## Si(111) capped by a monolayer of H, one on each topmost Si, etch step H2O2(g) → H2O (near the surface, with no covalent bond to it) + O (on its neighbour Si and the site's own Si), with the surface's Si-Si (the named bond) parted (the first reaction of H2O2 near the Si-Si back bond of (*Si)3SiF), 1.15 nm² cell
rev-vdW-DF2//r²SCAN+rVV10 results
remark: not checked against measurements
initial-state adsorption energy E$_{ads}$ (negative values indicate binding): -0.25 eV
reaction energy relative to the separated reactants: -4.57 eV

## hydroxylated low-cristobalite SiO$_{2}$(101) with 4.9 non-geminal silanols per nm², etch step (*CH2)(*O)2SiF + CH3F(g) → (*O)2SiF2 + *CH2(CH3) (CH3F breaking the Si-C back bond; CH2 in place of one of the site's O neighbours), 1.63 nm² cell
r²SCAN+rVV10 results
remark: not checked against measurements
initial-state adsorption energy E$_{ads}$ (negative values indicate binding): -0.35 eV

## otherwise hydrogen-terminated Si(001) 2x1 surface with rebonded SB-type steps, reaction AsH3(g) → AsH2* + H* (dissociative adsorption; AsH2 goes to the Si atom and H to the Ge atom) at two neighbouring rebonded atoms at a step's foot (bare Si and bare Ge), 4.73 nm² cell
r²SCAN+rVV10 results
remark: not checked against measurements
binding energy before reaction (negative if bound): -0.87 eV
reaction energy from separated reactants to product: -2.41 eV